Calculated properties

* largely disordered PtTi on amorphous Al2O3 with 7 O/nm² between them: r²SCAN (remark: a learned potential made the glass; this method failed its lab check) EWF 4.693 eV
* Ir(111) on ZnTiO3(10−14) (ilmenite structure): r2SCAN+rVV10 with HSE06 band edges Schottky barrier height for electrons 1.79 eV
* Mg5Ga2 on β-Ga2O3(100): r2SCAN with HSE06 band edges (remark: this method failed its lab check) Schottky barrier height for electrons 0.14 eV, Schottky barrier height for holes 4.04 eV
* LaZn5–SiGe (110) interface: r2SCAN with HSE06 band edges (remark: this method failed its lab check) Schottky barrier height for electrons 0.69 eV, Schottky barrier height for holes 0.35 eV
* Mn solute in Mo at 800 K: r²SCAN grain boundary segregation free energy -0.360 eV, E_seg,min -0.628 eV, solute misfit volume -1.767 Å3
* V2AlC (0001) on a Cu2CdGeSe4 (103) substrate: r2SCAN+rVV10 with HSE06 band edges (remark: this method failed a lab check: a barrier's change between two metals on one substrate) Schottky barrier height for electrons 0.32 eV, Schottky barrier height for holes 0.51 eV
* Fd-3m PrPt2(100) on Cmcm InVO4(011): r2SCAN+rVV10 (remark: this method failed a lab check: work of separation) separation work 2.14 J/m2
* In in place of Si at the interface of C49-TiSi2(131) on Si(111), 1.3×10¹⁴ per cm²: HSE06 (remark: a nearly equal site gives another shift; an idealized interface; the same calculation in r2SCAN failed its lab check) Schottky barrier height for electrons, φBn 0.57 eV, Schottky barrier height for holes 0.58 eV
* HfH2 (112) on a Ca3SnO (100) substrate: r2SCAN+rVV10 with HSE06 band edges (remark: this method failed a lab check: a barrier's change between two metals on one substrate) Schottky barrier height for electrons 0.62 eV, Schottky barrier height for holes -0.38 eV
* SrN6 (001)/Ba2In2O5 (100) stack: r2SCAN+rVV10 closest atomic contact across the interface 2.28 Å, interfacial dipole energy 0.90 eV
* amorphous Si0.9Al0.1O1.95 on Si: dielectric-dependent PBE0 (remark: a learned potential made the glass; this method failed its lab check) calculated dielectric film band gap (Eg) 9.318 eV
* NbPt2–InGaAs2 (110) interface: r²SCAN interfacial energy per unit area (γ_int) 0.96 J/m2
* Ba3Sc in contact with HfO2: r2SCAN with HSE06 band edges (remark: a learned potential made the glass; doubtful) Schottky barrier height for holes 4.611 eV
* Mo2N (001) on a BaZnF4 (010) substrate: r2SCAN+rVV10 with HSE06 band edges (remark: this method failed a lab check: a barrier's change between two metals on one substrate) Schottky barrier height for electrons 0.61 eV, Schottky barrier height for holes 6.56 eV
* Cu2MgSiSe4 (110)/BaHI (001): r2SCAN+rVV10 with HSE06 band edges valence band offset ΔEv (positive if lower in the substrate) 0.79 eV, conduction band offset ΔEc (positive if lower in the substrate) -0.58 eV
* YRh5–Ge (001) interface: r2SCAN with HSE06 band edges (remark: this method failed its lab check) Schottky barrier height for electrons 0.56 eV, Schottky barrier height for holes 0.09 eV
* junction between ZnS1−xSex (x = 0.75) and Ge grown on Ge(110): HSE06 with spin–orbit coupling valence band offset ΔEv (positive if lower in the second layer) -1.631 eV, calculated bandgap of the first layer 2.370 eV, calculated bandgap of the second layer 0.716 eV
* NbRh3–AlN (0001) interface: r2SCAN with HSE06 band edges (remark: this method failed its lab check) Schottky barrier height for electrons 3.25 eV, Schottky barrier height for holes 2.35 eV
* Pt2Sn3–AlP (001) interface: r²SCAN interfacial energy per unit area (γ_int) 0.87 J/m2
* LaPt2 (100)/As2Te3 (001) stack: r2SCAN+rVV10 (remark: this method failed a lab check: work of separation) separation work 2.34 J/m2
* junction between HgxZn1−xTe (x = 0.375) and MgS1−xTex (x = 0.75) grown on CdSe0.75Te0.25(001): HSE06 with spin–orbit coupling conduction band offset ΔEc (positive if lower in the first layer) 0.840 eV, valence band offset ΔEv (positive if lower in the second layer) 0.985 eV, calculated bandgap of the first layer 0.973 eV, calculated bandgap of the second layer 2.798 eV
* PtIn2 (111)/Zr5Ge3 (0001) stack: r2SCAN+rVV10 separation work 3.19 J/m2, closest atomic contact across the interface 2.79 Å, contact potential Vc 1.18 eV
* β-Al0.5Ga1.5O3/β-Al0.25In0.25Ga1.5O3 on β-Al0.5Ga1.5O3(−201): a dielectric-dependent hybrid with spin–orbit coupling conduction band offset ΔEc (positive if lower in the first layer) -0.296 eV, calculated bandgap of the first layer 5.554 eV, calculated bandgap of the second layer 5.115 eV
* Er0.6Al0.4O1.09N0.27 on a GaN substrate: r²SCAN (remark: a learned potential made the glass) gate insulator density ρ_ins 6.929 g/cm^3, ion-clamped dielectric constant of the insulator 3.832
* 1L GaSe/NbN (100) interface: r2SCAN+rVV10 unrelaxed work of separation W_sep 0.862 J/m2, interlayer distance 2.776 Å, work function Φ of the contact 3.151 eV, ΔE_vac on adding the sheet 0.551 eV
* B-type pentoxide-type Ta2O5 (111)–Sb (0001) interface: r2SCAN+rVV10 (remark: this method failed a lab check: a work of adhesion's change between two substrates) ideal work of separation (W_sep) 0.32 J/m2, W_adh (upper limit 2 × metal surface energy) 0.32 J/m2, contact angle θ 86 °
* TiPtSn (110)/BiInO3 (010) stack: r2SCAN+rVV10 separation work 2.33 J/m2, closest atomic contact across the interface 1.79 Å, interfacial dipole energy -0.05 eV
* Si impurity on the Ga site at the Pt(001)/GaN(0001) interface, 1.42×10¹⁴ cm⁻²: HSE06 (remark: a nearly equal site gives another shift; a lone dopant may differ; an idealized interface; the same calculation in r2SCAN failed its lab check on Si and Ge) energy for Ga-site substitution in the GaN interior with respect to the main interfacial site 1.47 eV, relative energy ΔE at the substitutional Ga site in the third atomic layer of GaN (main interface site taken as zero) 0.00 eV, E(Ga site, 1st atomic layer of GaN) − E(main interface site) 0.09 eV
* InBi–Cd2SeTe (001) interface: r2SCAN with HSE06 band edges (remark: this method failed its lab check) Schottky barrier height for electrons -0.10 eV, Schottky barrier height for holes 1.20 eV
* V–3C-SiC (001) interface: r2SCAN with HSE06 band edges (remark: this method failed its lab check) Schottky barrier height for electrons 0.00 eV, Schottky barrier height for holes 2.22 eV
* B4C (010)/CuPN2 (101) stack: r2SCAN+rVV10 separation work 3.66 J/m2, closest atomic contact across the interface 1.43 Å, interfacial dipole energy -0.25 eV
* NbCr2 on InAlAs2(110): r²SCAN interfacial energy per unit area (γ_int) 0.95 J/m2